Simulation summary

HSE12s gives Al4PAs2Sb (#160) (at 6 GPa) a calculated lowest direct band-gap energy E_dir of 1.523 eV.
HSE06 predicts that ordered Hg0.75Cd0.25S (#215) has a calculated lowest direct band-gap energy E_dir of 0.811 eV.